{"formula": "CsCl-type RhIn", "sg": "Pm-3m, #221", "xc": "MS2", "density of states within about 0.2 eV of the Fermi level [states/eV per atom]": 0.607, "mean Fermi velocity [10⁵ m/s]": 3.664}